DFT results

Calculations on the (210) surface of ZrNi4Si2 [P42/mnm] (no spin) with DFT-r2SCAN yield a work function of 4.24 eV.

With r²SCAN+rVV10, we obtain for the (010) face of Au2 Cu1 Ta1 Te4 [#28] a surface energy of 0.59 J/m2.

Calculations on the (0001) face of 2H-NbTe₂ (slab: large) with DFT-r2SCAN yield an adsorption energy of O by r2SCAN of 0.44 eV, an adsorption energy of OOH by r2SCAN of 4.61 eV and an adsorption energy of O less that of OOH by r2SCAN of -4.16 eV.

With DFT-r2SCAN, we obtain for Ba2 Hf1 N4 Zr1 [#82] a density of 6.46 g/cm³, an energy above competing phases of 76 meV/atom and a cohesive energy of 5.89 eV/atom.

Calculations on In1 O10 Tl3 Zr2 [#11] with DFT-HSE06 yield a calculated least direct gap of 1.88 eV and a calculated band gap with spin-orbit coupling of 1.88 eV.

Calculations on Nb1 O10 V3 [#4] with DFT-r2SCAN yield a volume of 15.5 Å³/atom.

With DFT-HSE06, we obtain for Al2O3 [Pna21] a net magnetic moment of 0.00 μB/atom.

Calculations on the (100) face of Cl1 La1 Mo1 O4 [#7] (on: cation) with DFT-r2SCAN yield an adsorption energy of CO on a metal or metalloid ion of -0.40 eV, an adsorption energy of H2O on a metal or metalloid ion of -1.04 eV and an adsorption energy of CO on a metal or metalloid ion less that of H2O of 0.64 eV.